Crystal	System	Functional	Remark	Ge–S distance for the scissile bond (attacked to departing atom) [Å]	Internuclear distance r between the attacked germanium and the nitrogen of the attacking molecule [Å]	Internuclear distance r from the transferred H to the N of the attacking molecule [Å]	Distance between the leaving S and the transferred H [Å]
GeS2 in non-crystalline form	reaction Ge-S + NH3 → Ge-NH2 + H-S of one molecule with one Ge-S bond, reactant geometry with the molecule by one typical bond, r(Ge–S) = 2.22 Å, θ(Ge–S–Ge) = 100°, CN(attacked Ge) = 4 S, CN(leaving S) = 2 Ge	r²SCAN+rVV10	a learned potential made the glass; other bonds change too	2.22	5.24	1.03	3.41